Computed values

[rigid-ion Morse (force field)] Fe2O3 (R-3c), +1.6% biaxial strain in the (0001) plane, other dimensions held: E_strained − E_unstrained = 8.085 meV atom⁻¹, average in-plane stress (tensile positive) = 8.210 GPa
[Tersoff (force field)] GeSi3 (R3m), +3% biaxial strain in the (0001) plane: E_strained − E_unstrained = 22.93 meV atom⁻¹, average in-plane stress (tensile positive) = 5.684 GPa
[PBEsol] GaBNSb (P3m1), under +5.4% shear between [11-20] and [1-100] (remark: doubtful): E_strained − E_unstrained = 9.720 meV atom⁻¹
[PBEsol] Y6ScGaN8 (P2/m), -1.2% biaxial strain in the (001) plane: E_strained − E_unstrained = 4.810 meV atom⁻¹, average in-plane stress (tensile positive) = -4.832 GPa
[PET-MAD-S 1.6 (machine-learned potential)] Ta2Nb2WC5 (R-3m), +2% (0001) biaxial strain: E_strained − E_unstrained = 10.02 meV atom⁻¹, average in-plane stress (tensile positive) = 7.295 GPa
[MACE-MPA-0 (machine-learned potential)] NiO (Fm-3m), -2% biaxial strain in the (001) plane (remark: not the ground state): E_strained − E_unstrained = 9.723 meV atom⁻¹, average in-plane stress (tensile positive) = -8.367 GPa
[PET-OMat-S (machine-learned potential)] CuAu-ordered InGaSb2 (P-4m2), -1% uniaxial strain along [110]: E_strained − E_unstrained = 0.357 meV atom⁻¹, uniaxial normal stress (compression negative) = -0.358 GPa
[PET-OMat-S+D3(BJ) (machine-learned potential)] W3MoSe8 (Pmm2), -3% strain applied along the [010] axis: E_strained − E_unstrained = 3.904 meV atom⁻¹, uniaxial normal stress (compression negative) = -2.267 GPa
[PBEsol] zirconium dioxide (P42/nmc), +2% strain applied along the [110] axis: E_strained − E_unstrained = 5.546 meV atom⁻¹, uniaxial normal stress (compression negative) = 8.300 GPa
[PBE] Si5GeN8 (Pm), +1% (001) biaxial strain (remark: doubtful): E_strained − E_unstrained = 2.880 meV atom⁻¹
[PET-OMAD-S (machine-learned potential)] Mo3Al (Immm), under +4.5% shear between [010] and [001]: E_strained − E_unstrained = 5.556 meV atom⁻¹, shear component of the stress tensor = 2.618 GPa
[PET-MAD-S 1.6 (machine-learned potential)] WPb2 (P6222), +2% biaxial strain in the (0001) plane, other dimensions held: E_strained − E_unstrained = 11.67 meV atom⁻¹, average in-plane stress (tensile positive) = 3.973 GPa